With HSE, we obtain for Cd on Ga's site in α-Ga2O3 (R-3c) (remark: this charge state isn't settled) a d_min(Cd–O), q = +3 of 2.09 angstrom, a cadmium displacement from the lattice site in the +3 charge state of 0.57 angstrom, a d_min(Cd–O), q = +1 of 2.07 angstrom, a cadmium displacement from the lattice site in the +1 charge state of 0.01 angstrom, a d_min(Cd–O), q = -1 of 2.08 angstrom and a cadmium displacement from the lattice site in the -1 charge state of 0.23 angstrom.
Calculations on Cd replacing Zr in antiferroelectric PbZrO₃ with DD-RSH-CAM yield a d_min(Cd–O), q = 0 of 2.22 angstrom, a cadmium displacement from the lattice site in the 0 charge state of 0.21 angstrom, a d_min(Cd–O), q = -2 of 2.17 angstrom and a cadmium displacement from the lattice site in the -2 charge state of 0.15 angstrom.
Calculations on Cd replacing Ti in tetragonal perovskite PbTiO₃ with HSE yield a d_min(Cd–O), q = 0 of 2.14 angstrom, a cadmium displacement from the lattice site in the 0 charge state of 0.15 angstrom, a d_min(Cd–O), q = -2 of 2.12 angstrom and a cadmium displacement from the lattice site in the -2 charge state of 0.19 angstrom.